Calculated properties

Crystal & System & Functional & Remark & Segregation energy from a substitutional site in bulk NiSi (negative if bound) (most stable site) [eV] \\
\hline
Al on the Ni site at the (110) twin boundary in MnP-type NiSi & area per solute atom of 0.68 nm² & DFT-PBEsol & not checked against measurements & -0.64 \\